{"formula": "monoclinic Zn6Pd5 (010) surface", "sg": "C2/m", "case": "12.8 Å thick layer", "xc": "HSE06 hybrid DFT", "calculated band-gap energy [eV]": 0.00}
{"formula": "cubic BiAgSr2 (110) surface", "sg": "Fm-3m", "case": "5.6 Å thick layer", "xc": "HSE12s", "calculated band-gap energy [eV]": 0.15}
{"formula": "monoclinic HgCd4SeTe4", "sg": "Cm", "xc": "HSE06 hybrid DFT", "calculated band-gap energy [eV]": 1.00}
{"formula": "Sn2Ca", "case": "slab cut parallel to the (10-10) plane, ~12 Å thick, outermost Sn replaced by Ge", "xc": "TASK", "calculated band-gap energy [eV]": 0.00}